Calculated properties

Within hybrid DFT (HSE06), IrB (space group Cmcm, orthorhombic) is found to have a density of states within about 0.2 eV of the Fermi level of 0.074 states/eV per atom.
Hf<sub>4</sub>Fe<sub>3</sub>Rh (space group Pmmm, orthorhombic) was studied in DFT (LDA), where its density of states within about 0.2 eV of the Fermi level equals 0.733 states/eV per atom, its spin polarisation near the Fermi level equals 27.30 % and its largest spin moment on one atom equals 0.351 μB.
ZrIr<sub>2</sub>Pd (space group P4/mmm, tetragonal) was studied in DFT-PBEsol, where its density of states within about 0.2 eV of the Fermi level equals 0.644 states/eV per atom, its mean Fermi velocity equals 4.835 10⁵ m/s, its shear modulus (Hill average) equals 140.3 GPa, its Young's modulus (Hill average) equals 357.3 GPa, its elastic constant C11 equals 407.9 GPa and its elastic constant C12 equals 179.6 GPa.
MgZrSc5Sn (space group Amm2) was studied in hybrid DFT (HSE06), where its density of states within about 0.2 eV of the Fermi level equals 1.054 states/eV per atom.
Within DFT (LDA), WTiCSi (space group R3m) is found to have a density of states within about 0.2 eV of the Fermi level of 0.736 states/eV per atom and a mean Fermi velocity of 3.709 10⁵ m/s.
ScV<sub>2</sub> (space group P6/mmm, hexagonal) was studied in DFT (LDA), where its density of states within about 0.2 eV of the Fermi level equals 1.109 states/eV per atom and its mean Fermi velocity equals 2.636 10⁵ m/s.
Within DFT (r2SCAN), HfGaB<sub>4</sub> (space group Immm, orthorhombic) is found to have a density of states within about 0.2 eV of the Fermi level of 0.179 states/eV per atom.
WMn2Ge (space group P4/mmm) was studied in r²SCAN-L, where its density of states within about 0.2 eV of the Fermi level equals 0.375 states/eV per atom and its mean Fermi velocity equals 3.734 10⁵ m/s.